Computed values

Within r2SCANh, RhAuO2 (R-3m) is found to have a computed lowest direct bandgap of 2.29 eV, a ρ of 10.94 g/cm3 and an energy relative to the most stable decomposition products of 8 meV atom⁻¹. Within HSE06, CdMgCa2As2I2 (P3m1) is found to have a computed lowest direct bandgap of 2.02 eV, a ρ of 4.07 g/cm3 and an energy relative to the most stable decomposition products of 2 meV atom⁻¹. Within HSE06, dibarium ferrite (Ama2) is found to have a computed lowest direct bandgap of 3.13 eV, a computed Eg^SOC of 3.12 eV, a ρ of 5.74 g/cm3 and an energy relative to the most stable decomposition products of 36 meV atom⁻¹. RuCaSb2Te6 (Pm) was studied in r²SCAN, where its computed lowest direct bandgap equals 0.51 eV.